gaseous Si(OH)(OtBu)3 by PBE0-D3(BJ) => shortest Si-O distance (centre to ligand) 1.623 Å, longest Si-O distance (centre to ligand) 1.639 Å, intrinsic atomic orbital charge on the central Si 1.78 e, Bader charge on the central Si 3.28 e